DFT results

DFT-LDA run on SiGe (R3), at 2.5 GPa finished: DOS within ~0.2 eV of E_F = 0.160 states/eV per atom